Calculated properties

With r2SCAN+rVV10//rev-vdW-DF2, we obtain for H2O adsorbed on Mo(110) with an O precoverage of 8.0 nm⁻² (1.12 nm² cell) (remark: the same calculation in rev-vdW-DF2 missed its lab check on clean surfaces) an adsorption energy E_ads (negative = bound) of -0.91 eV and an E_ads − E_ads(clean surface), positive if weaker of -0.12 eV.
Calculations on adsorbed atomic O on clean monoclinic HfO2(001) (coverage 0.95 per nm²) with rev-vdW-DF2//r2SCAN+rVV10 (remark: not checked against measurements; the surface is metastable, as it has a lower form) yield an adsorption energy (negative if bound) of -3.22 eV and an adsorption energy relative to ½ O2 of -0.14 eV.